Simulation summary

| Crystal | Symmetry | System | Functional | Remark | Result |
|---|---|---|---|---|---|
| gaseous IrBr(CO)2 | - | - | ωB97X-D3(BJ) | - | dipole moment 1.43 D |
| monoclinic zirconia | P2<sub>1</sub>/c, No. 14 | oxygen-site vacancy neighboring an aluminum atom occupying a zirconium lattice site (VO–AlZr), charge +2, spin 1/2, on the O site with 3 Zr at a mean 2.09 Å, about C1 symmetry, nucleus: Zr with 7 O at 2.04 to 2.30 Å, 4.35 Å from the atom with the most spin | r2SCAN on HSE06 geometries | - | quadrupole coupling eQVzz/h of ⁹¹Zr -25.2 MHz; net spin on the atom (in its Voronoi cell) 0.004 electrons |
| 3C-SiC | F-43m | B on Si's site next to B on Si's site, 3C polytype, charge -1, Cs symmetry, local vibrational mode: the 3rd highest of 4, mostly of atoms other than the defect's B and B, in a phonon gap | r2SCAN | its lab check passed, but had no case like this | harmonic wavenumber 699 cm-1; harmonic wavenumber (¹⁰B in place of ¹¹B at both of the defect's B) 701 cm-1 |
| Al/W co-doped tetragonal Hf<sub>0.5</sub>Zr<sub>0.5</sub>O<sub>2</sub> (P42/nmc) with 6.25% Al and 3.12% W on the cation sites | - | cell and ions relaxed to zero stress, single Zr<sub>15</sub>Hf<sub>14</sub>Al<sub>2</sub>WO<sub>64</sub> SQS cell | HSE06 on r2SCAN+rVV10 geometries | not checked against measurements; the tetragonal cell is distorted, and is tetragonal only on average | theoretical band gap (counting any defect levels) 4.5 eV |
| amorphous Si<sub>2</sub>N<sub>2</sub>O surface with 1.7 NH<sub>2</sub>/nm², 3.4 OH/nm² and 3.4 NH/nm² | - | etch step (*N)(*O)2Si(NH2) + HF(g) + NH3(g) → (*N)(*O)2SiF + NH3(g) + NH3(g) (HF replacing NH2, with NH3 as the proton's relay), at the silicon atom that originally has 1.63 and 1.64 Å Si-O bonds and 1.71 and 1.72 Å Si-N bonds, losing the 1.71 Å bond, 1.18 nm² per cell | HSE06-D3(BJ)//r2SCAN+rVV10 | not checked against measurements; a proton is already shared or passed in the adsorbed state; one patch of a glass that a learned potential made; one site of one small amorphous model; other bonds change too; the surface is metastable, as it has a lower form | co-adsorption energy of both molecules before reaction (negative if bound) -1.60 eV |
| first intermediate in HF-induced Si–O bond rupture in water for a SiF<sub>3</sub>–OSi(OH)<sub>3</sub> cluster representing SiO<sub>2</sub> | - | 1 further explicit water, etchant at 1 mol/L, associative path; at this point: adduct | B3LYP-D4/C-PCM | - | Si-O distance (bond to the leaving group) 1.639 Å |
| amorphous In-Ga-Zn-O (In:Ga:Zn = 3:2:1) | - | O atom (bonded to 3 In; 3.19 Å from the defect) at an O vacancy (charge +2; the missing O was bonded to 1 In and 2 Ga; nearest metals Ga at 1.9 Å, Ga at 2.1 Å, In at 2.1 Å, In at 3.3 Å and Ga at 3.5 Å) | r2SCAN | such values missed their lab check; a learned potential made the glass; includes a lasting rearrangement of the glass | quadrupole coupling C_Q of ¹⁷O 4.82 MHz; field-gradient asymmetry η 0.29 |
| calcium fluoride | Fm-3m, No. 225 | yttrium atom occupying a calcium lattice site (YCa), net magnetization 1 μB (q = 0), 0 μB (q = -1), metastable geometry for q = 0 | DD-r2SCAN | one charge is never the lowest (negative U) | transition level above valence band (0/-1) 10.91 eV; transition level below conduction band (0/-1) 1.85 eV |
| amorphous SiO2 with 4.1 OH per nm² | - | band of the Si-O stretch of OH bonded to Si (mixed with the bend of OH bonded to Si; motion of the slab's own bonds; the higher in wavenumber of 2 such; 2 modes per cell) at the reacting site after the step O-H* + Si(nPr)(OMe)3 → O-Si(OMe)3* + C3H8, 1.5 nm² cell | r2SCAN+rVV10 | such values missed their lab check in r2SCAN+rVV10; one small patch, and a learned potential made the glass; the product may have lower forms | harmonic wavenumber of the band's lowest mode 985 cm-1; harmonic wavenumber of the band's highest mode 1001 cm-1; harmonic wavenumber (as seen by a field normal to the surface) 1000 cm-1; harmonic wavenumber (as seen by a field parallel to the surface) 986 cm-1 |
| near-interface P vacancy in a pseudomorphic In<sub>0.5</sub>Ga<sub>0.5</sub>P/GaAs(001) heterostructure | - | 0.7 Å deep in In<sub>0.5</sub>Ga<sub>0.5</sub>P from interface 1, site coordinated by 3 Ga and 1 In | HSE06 | one site in one model | net spin moment (charge state +1) 0.00 μB; shortest distance across the vacancy, Ga-In (charge state +1) 2.99 Å |
| OH on S's site in free-standing monolayer GeS (puckered) | - | - | dielectric-dependent range-separated hybrid r2SCAN | - | most stable charge with Fermi level in mid gap 0.00 e; highest stable charge 1 e; lowest stable charge -1 e |
| CCHCO* on Ir(100) | - | - | rev-vdW-DF2 | this method missed its lab check | formation energy (against CH4(g), H2O(g) and H2(g)) 3.40 eV |
| monoclinic hafnium oxide | - | niobium atom occupying a hafnium lattice site neighboring a lanthanum atom occupying a hafnium lattice site (NbHf–LaHf), ground-state configuration in each charge state | r2SCAN | the supercell may bias an open shell's anisotropy; not checked against measurements | lowest principal value of the elastic dipole (positive if it expands the crystal) (charge -1, Fermi level at the valence band top) 11.0 eV; middle principal value of the elastic dipole (positive if it expands the crystal) (charge -1, Fermi level at the valence band top) 17.3 eV; highest principal value of the elastic dipole (positive if it expands the crystal) (charge -1, Fermi level at the valence band top) 22.2 eV |
| (0001) face of hexagonal-phase La<sub>2</sub>O<sub>3</sub> after hydroxylation, with OH at an areal density of 10.0 nm⁻² | - | C atom (in C8H20N2OTa; bonded to 3 H and C; one of 5 alike) of the adsorbed product of the step O-Ta(NtBu)(NEt2)2* + H2O → O-Ta(NtBu)(NEt2)(OH)* + HNEt2 (earlier: Ta(NtBu)(NEt2)3 binds at O-H and loses NEt2 as HNEt2), surface coverage 0.83 nm⁻² | r2SCAN+rVV10 | one of several forms of this termination; the surface is metastable, as it has a lower form; the product may have lower forms | bond length C-H 1.09 Å; bond length C-C 1.54 Å; height above the adsorbate-free surface's top heavy atom 2.5 Å |
| (100) facet of HfF<sub>4</sub> | - | reaction Hf* + 4 F* + Hdmae(g) → Hf vacancy + HfF3(dmae)(g) + HF(g) (dmae = 2-dimethylaminoethoxide) at a top Hf atom (originally bonded to 6 F), 1.52 nm² supercell | r2SCAN+rVV10 | this method missed its lab check on which materials etch | overall reaction energy per atom removed 3.29 eV |
| O diffusion along the Σ11 symmetric tilt grain boundary of fcc Al with boundary plane (113) and tilt axis [1-10] | - | - | RPBE | the same calculation in r2SCAN missed its lab check | migration barrier of the interstitial O (along [1-10]) 0.64 eV; migration barrier of the interstitial O (along [33-2]) 0.86 eV |
| layered hexagonal phase of GaN containing calcium at 16.7% and zirconium at 16.7% of the cation sites, constrained to stay flat | - | ε<sub>xx</sub> = ε<sub>yy</sub> = -2% referred to the wurtzite phase's (0001) plane, one SQS realization, Ga<sub>32</sub>Ca<sub>8</sub>Zr<sub>8</sub>N<sub>48</sub> | r2SCAN | not checked against measurements | lattice constant a 3.296 Å; lattice constant c 5.520 Å |
| gaseous TaF4(NHtBu) | - | name: (tert-butylamido)tetrafluorotantalum | G0W0@ωB97X-D3(BJ)//ωB97X-D3(BJ) | not checked against measurements | binding energy of occupied level 7 (counted from the highest, with levels of like energy grouped) 14.3 eV; binding energy of occupied level 8 (counted from the highest, with levels of like energy grouped) 14.4 eV; binding energy of occupied level 9 (counted from the highest, with levels of like energy grouped) 14.8 eV; binding energy of occupied level 10 (counted from the highest, with levels of like energy grouped) 14.9 eV; binding energy of occupied level 11 (counted from the highest, with levels of like energy grouped) 15.0 eV; binding energy of occupied level 12 (counted from the highest, with levels of like energy grouped) 15.3 eV |
| ditantalum silicide | I4/mcm, No. 140 | freestanding nanowire (growth direction [110], diameter 0.48 nm), modeled as a periodic Ta<sub>6</sub>Si<sub>4</sub> cell of 10 atoms | PBEsol on rescaled r2SCAN geometries | not checked against measurements | excess energy over the bulk crystal (0 K, surplus atoms referred to diamond Si) 2.230 eV/atom; excess energy per nominal surface area (0 K, surplus atoms referred to diamond Si) 2.72 J/m² |
| Ga-Zn-O in the amorphous phase (Ga:Zn at. ratio 2:1) | - | Ga atom (bonded to 4 O; 3.64 Å from the defect) at an O vacancy with one H 2.8 Å away (charge -1; as H on metal; the missing O was bonded to 2 Ga and 1 Zn; the metals nearest to the vacant site are Ga at 1.5 Å, Ga at 1.5 Å, Zn at 2.6 Å, Ga at 3.5 Å and Zn at 3.5 Å) | LAK on r2SCAN geometries | such values missed their lab check; a learned potential made the glass; metals trap two of the electrons | quadrupole coupling C_Q of ⁷¹Ga 12.6 MHz |
| fluorinated rutile-phase SnO<sub>2</sub>(110) carrying 4.7 on-top F and 4.7 bridging F per nm² | - | etch step *SnF2 + *O + HF(g) + HF(g) → *SnF2-F + *O-H + HF(g) (HF splitting its H-F bond over SnF2 and O, with a second HF as the proton's relay), Sn site with starting neighbours O 2.02, O 2.02, O 2.03, O 2.03, F 2.08, F 2.08 Å, cell area 1.29 nm² | r2SCAN+rVV10 | sensitive to the slab's thickness; charges from the smooth valence density | Bader charge of the reacting O atom at the transition state -1.29 e; Bader charge of the reacting Sn atom at the transition state 2.64 e |
| Ga-Zn-O in the amorphous phase (Ga:Zn at. ratio 1:1) | - | 17 O atoms (those within 4 Å of the defect) at an O vacancy holding two H (charge 0; as two H on metals; the missing O was bonded to 2 Ga and 1 Zn; nearest metals Ga at 1.7 Å, Ga at 2.9 Å, Ga at 3.1 Å, Zn at 3.6 Å and Ga at 3.7 Å) | r2SCAN | not checked against measurements; a learned potential made the glass; includes a lasting rearrangement of the glass | mean initial-state O 1s binding-energy shift (relative to the same atoms without the defect) 0.11 eV |
| additional iridium atom in the amorphous Hf<sub>2</sub>Si<sub>2</sub>O<sub>5</sub>N<sub>2</sub> matrix | - | in charge state +2, E<sub>F</sub> = (E<sub>VBM</sub> + E<sub>CBM</sub>)/2, averaged over the most favourable site per cell | PBEsol on r2SCAN geometries | not checked against measurements; a learned potential made the glass | solution energy (against bulk Ir) 3.87 eV; solution energy (against a free Ir atom) -4.51 eV |
| Ge(001)-2×1 surface without adsorbates | - | band of the Ge-B stretch of BH2 bonded to two Ge (mixed with the skeletal bend at GeH bonded to B and two Ge; the higher in wavenumber of 2 such; one mode per cell) at the reacting site after the step BH3(g) → BH2* + H* (at the two atoms of one dimer (bare Ge and bare Ge)), 2.6 nm² surface cell | rev-vdW-DF2 | other bonds also changed, which the equation doesn't show; the product may have lower forms | harmonic wavenumber 560 cm-1 |